Simulation summary

formula  space group  system  experiment  functional  remark  result
CdBe3S3Te  R3m  -  -  N12  -  lowest optical phonon at the zone centre (negative if imaginary) 92.94 cm⁻¹
AgGaSeSO8  C2/m  C2/m order with 0% unlike pairs  -  r²SCAN  -  median energy of the optical transitions 10.55 eV; energy relative to the Cm order 1.164 meV/atom
Sb₄S₃  R3̄m, no. 166  (0001) in-plane biaxial strain of -1.5%, no out-of-plane cell relaxation  -  DFT-LDA  -  density of states within about 0.4 eV of the Fermi level 0.123 states/eV per atom
Mn₃Ge  Pm3̄m, no. 221  [001] axis strained uniaxially by -3%  unstrained Mn3Ge (D0_22, I4/mmm): saturation moment per atom = 0.23 μB (298 K, composition Mn3.4Ge)  DFT-LDA  -  net moment 1.18 μB per atom
KRb3Li4Te4  Fmm2  -  -  HSE  -  volume 31.9 Å³ per atom
Na₂AlNiO₄  P2/m, no. 10  under 6 GPa pressure  -  GGA-PBEsol  not the ground state  net moment 0.00 μB per atom
Ta₅Nb₄  I4/mmm, no. 139  -  -  r²SCAN  -  density of states within about 0.2 eV of the Fermi level 1.334 states/eV per atom
Al5PSb4  R3m  +1% biaxial strain in the (0001) plane  -  HSE12  -  computed band gap 1.12 eV
MgTiO₃ (magnesium titanate)  P4mm, no. 99  lattice fixed to that of MgHfO₃  -  GGA-PBEsol  doubtful  hole mass (harmonic mean over directions) 1.735 m_e
CdMnTe₂  Cm, no. 8  -2% isotropic strain within the (001) plane  -  GGA-PBEsol  -  net moment 0.00 μB per atom
K₂O (potassium oxide)  Pnma, no. 62  -  K2O (cubic, Fm-3m): formation enthalpy = -363 kJ/mol  LAK  doubtful: it includes the strain energy of another functional's geometry  energy of formation -1.21 eV per atom
Cd₂Mg₂SSe₃  P3m1, no. 156  -  -  GGA-PBEsol  -  volume 26.3 Å³ per atom